DFT results

Crystal	Symmetry	Case	Functional	Remark	Result
monoclinic Co4CrTi3Si4	Pm, No. 6	-	DFT (PBEsol)	-	density 6.13 g/cm3; ΔE vs. competing phases 26 meV/atom; total DOS at the Fermi energy 0.74 per eV per atom
triclinic MoNi2O5	P1, No. 1	-	r2SCAN+U	the magnetic order is undecided	maximum magnetic moment on an individual atom 1.67 μB; magnetisation μ_0M 0.20 T; E(lowest non-FM order) − E(FM) -15 meV per magnetic atom
hexagonal VTaS2	P6_3/mmc, No. 194	-	r2SCAN+rVV10	-	net magnetic moment μ 0.0 μB per atom
monoclinic V2FeMn3F12	P2, No. 3	transition: Curie	r2SCAN+U fit to orders	-	Curie temperature T_C in the mean-field approximation (energy-mapping method) 51 K; Weiss temperature θ from a fit to spin-configuration energies -25 K; width of the magnon spectrum from mapping the energies of magnetic orders onto a spin model 10 meV; spin-wave stiffness D from energy mapping 23 meV Å²
hexagonal HfMnN2	P6_3mc, No. 186	-	DFT (r2SCAN)	-	shear modulus G 80 GPa; Young's modulus of elasticity 210 GPa
monoclinic TaMgO	Cm, No. 8	-	DFT (r2SCAN)	-	formation energy per atom -1.9 eV/atom
Gd4O5	P-3m1	-	DFT (r2SCAN)	the magnetic order is undecided	maximum magnetic moment on an individual atom 7.60 μB; magnetisation μ_0M 0.00 T; Fermi-level spin polarization magnitude 0.00 %; E(lowest non-FM order) − E(FM) -5 meV per magnetic atom
Cu3ScTi3O9	P3	(01-11) surface	DFT (r2SCAN)	-	surface energy 1.0 J/m^2
triclinic Ag17CrK36Sb18	P-1, No. 2	-	hybrid DFT (HSE06)	-	calculated VBM–CBM gap 1.5 eV
rhombohedral BiGeTe3	R-3, No. 148	start: HSE06	G0W0@HSE06 with spin-orbit coupling	-	G₀W₀ margin of the topological class 0.40 eV; E_inv (G0W0, negative for inverted bands) 0.40 eV
orthorhombic magnesium silicon arsenide (MgSiAs2)	Pna2_1, No. 33	-	G0W0@r2SCAN (with r2SCAN's spin-orbit coupling added)	-	calculated lowest direct energy gap at the G0W0 level including spin–orbit interaction 2.62 eV; calculated ΔE_g (direct minus fundamental, SOC-corrected G0W0) 0.25 eV
orthorhombic VZnN2	Pna2_1, No. 33	double counting: following, bands: pbesol, kelvin: 600	PBEsol+DMFT at 600 K, paramagnetic	-	calculated paramagnetic-phase band gap from dynamical mean-field theory 0.0 eV; DMFT quasiparticle mass enhancement m*/m_b 1.90; DMFT electronic specific heat coefficient per formula unit 26.6 mJ/(mol K²); largest persistent on-site moment along one axis in the paramagnetic DMFT solution 0.70 μB; maximum instantaneous local moment along a single axis (DMFT) 1.71 μB